First-principles data

CsNa$_{2}$As (Pmmn), (101) surface plane | r²SCAN+rVV10 | E$_{surf}$ 0.33 J m⁻²
Cd$_{2}$ScIn$_{5}$O$_{10}$F$_{2}$ (I2$_{1}$2$_{1}$2$_{1}$) | r²SCAN+rVV10 | net magnetic moment μ 0.00 μB per atom
Ta$_{3}$SiB$_{4}$ (P$\bar{6}$m2), element: Si | DFT-r2SCAN | surface energy for the energetically favored orientation and termination 2.41 J m⁻² | electron work function for the energetically most favorable surface orientation and termination 5.25 eV | plan-view Si share of the lowest-surface-energy plane 82 %
NaTh2O2Te2Cl (I4/mmm) | r²SCAN+rVV10 | net magnetic moment μ 0.00 μB per atom